monoclinic ZrO₂, nearest-neighbor Nb_Zr–Sc_Zr pair, -1 charge state, S = 1/2, symmetry close to C1 | PBEsol on HSE06 geometries | total net spin on niobium atoms: 0.65 electrons | total net spin on oxygen atoms: 0.22 electrons | total net spin on scandium atoms: 0.01 electrons | total net spin on zirconium atoms: 0.12 electrons
a 6-atom Mg cluster on bare rutile TiO2(110) | r2SCAN+rVV10 (remark: depends on the slab's thickness; this method missed its lab check; reactions weren't searched for, so a lower one may exist) | energy of a surface-bond-breaking form relative to the ground-state intact form: -0.10 eV
LiF(100) slab, ligand transfer F* + BCl3 → Cl* + BFCl2, which hands Cl to a top Li atom (originally bonded to 5 F), simulation cell with a 1.18 nm² cross-section parallel to the surface | RPBE//r2SCAN+rVV10 (remark: not checked against measurements) | energy of the most strongly bound state found relative to the separated reactants: -0.06 eV | reaction energy from the most stable bound state found to the separated products: -0.03 eV
gaseous Mo(NMe2)4, name: tetrakis(dimethylamido)molybdenum | G0W0@ωB97X-D3(BJ)//ωB97X-D3(BJ) (remark: not checked against measurements) | vertical ionization energy from occupied level 13 (counted from the HOMO, degenerate levels as one): 15.2 eV | vertical ionization energy from occupied level 14 (counted from the HOMO, degenerate levels as one): 15.7 eV | vertical ionization energy from occupied level 15 (counted from the HOMO, degenerate levels as one): 19.5 eV | vertical ionization energy from occupied level 16 (counted from the HOMO, degenerate levels as one): 22.4 eV | vertical ionization energy from occupied level 17 (counted from the HOMO, degenerate levels as one): 26.7 eV
α-cristobalite SiO₂(101) with 4.9 Q3 silanols per nm², etch step (*NH)3SiF + HF(g) + HF(g) → (*NH)2SiF2 + *NH2 + HF(g) (HF breaking the Si-N back bond, with a second HF as the proton's relay; NH in place of three of the site's O neighbours), simulation cell with a 1.63 nm² cross-section parallel to the surface | RPBE//r2SCAN+rVV10 (remark: not checked against measurements; a proton is already shared or passed in the adsorbed state) | coadsorption energy of the two molecules before reaction (negative = bound): -0.54 eV
B4C in Cm, Se on C's site, on the 2a site with 6 B neighbours at a mean 1.74 Å, with the pure elements as reservoirs | r2SCAN with HSE06 band edges (remark: not converged with the cell's size; not checked against measurements) | E_form (E_F at midgap): 5.67 eV | most stable charge state with the Fermi level at midgap: 2 e
O_i in a-In-Ga-Zn-O (In:Ga:Zn = 2:1:2), site hosting a peroxide (O₂²⁻) unit at defect charge 0, one O lying 1.94 and 1.95 Å from two Zn, the other 1.90 Å from Ga and 2.10 Å from Zn, electron chemical potential at the CBM, ½O₂ reference state | HSE (remark: a learned potential made the glass; not checked against measurements, and a related check on crystals missed; one site in one model; includes a lasting rearrangement of the glass) | E^f (q = -2): -0.67 eV
Al₇BN₈ in Cm, Tiᵢ defect, ordered compound, μ_i set to the pure elements | HSE (remark: a lower state may be missing; the guest may have taken a host atom's site; a hybrid suits this metal reservoir poorly; not checked against measurements) | E_form (E_F at midgap): 1.09 eV | most stable charge state with the Fermi level at midgap: 2 e | formation energy at the VBM for charge state +2: -3.96 eV | formation energy at the VBM for charge state +1: -1.05 eV